{"formula": "polar orthorhombic (Pca21) ZrO2 with Sn on 6.25% of the cation sites", "case": "(001) film at 0% biaxial strain, one quasi-random Zr30Sn2O64 cell", "xc": "r2SCAN+rVV10", "⟨Z*⟩ of Sn [e]": 4.61, "⟨Z*⟩ of Zr [e]": 5.36, "⟨Z*⟩ of O [e]": -2.66}